Computed values

| compound | system | method | remark | Cl 2p3/2 BE (vs. E_vac of the adsorbate-free surface, one-point calibration to experiment) [eV] |
|---|---|---|---|---|
| hydroxylated monoclinic HfO2(-111), with 2.3 terminal OH and 2.3 bridging OH per nm² | Cl atom (bonded to In) of intact adsorbed InCl3, coverage 0.76 per nm² | r2SCAN ΔSCF on r2SCAN+rVV10 geometries | its lab check passed, but had no case like this | 203.42 |